First-principles data

orthorhombic MnAu3 intermetallic (#69), neutral point defect Mn_Au (site 3 of 3), 32-atom host supercell | HSE06 hybrid DFT | density of electronic states g(E) within roughly 0.4 eV on either side of the Fermi level 0.234 states/eV per atom | spin polarization ratio near the Fermi energy -10.55 % | net spin magnetic moment per cell 4.411 μB | maximum site-projected spin moment 4.580 μB
trigonal Sn2MgCa2BaO8 (#147) | GGA-PBEsol | volume per atom 14.4 Å³/atom
monoclinic Hf4S2Se5Te (#6), point defect Br_Se (site 5 of 5), 1 out of 10 | MS0 (remark: doubtful) | net spin magnetic moment per cell 0.055 μB | maximum site-projected spin moment 0.014 μB
orthorhombic yttrium nickel phosphide Y2NiP(010) (#38), 11.6 Å thick layer | WC | work function 2.96 eV
Cd3HgZn2S6 (P3m1) | DD-r2SCANH | calculated max. energy gap near E_F 2.243 eV | calculated HOMO-LUMO gap 2.243 eV
rhombohedral zinc tin fluoride ZnSnF6 (#148), point defect Ga_Sn, 1 out of 4 | HSEsol | net spin magnetic moment per cell 1 μB | maximum site-projected spin moment 0.097 μB
tetragonal SrMg2Rh2 intermetallic (#139), point defect Ca_Mg, 10% Ca substitution | r2SCAN meta-GGA | unit cell dimension a 4.380 Å | c 11.17 Å | ⟨d_NN⟩ (dopant site, 4-fold coordination) 2.779 Å | volume change per atom 2.158 %
monoclinic Pd8Cu2In intermetallic (#12), (100) facet, 13.2 Å thick layer | r2SCAN+rVV10 | work function 4.84 eV
monoclinic sodium gold iodide NaAuI3(010) (#12), 8.1 Å thick layer | TPSS | E_vac − E_VBM 6.35 eV
rhombohedral CaZn intermetallic (#166), (11-20) facet, 4.3 Å thick layer | GGA-PBEsol | work function 3.09 eV
cubic tin sulfide SnS2 (#227), point defect Fe_Sn, 6.25% Fe substitution | GGA-PBEsol | net spin magnetic moment per cell 2 μB | maximum site-projected spin moment 1.699 μB
TaCoNiSi3 (R3m), As substituting for Si (next to 3 Co and 1 Ni), 1 in 12 | r2SCAN meta-GGA | energy of substitution 0.86 eV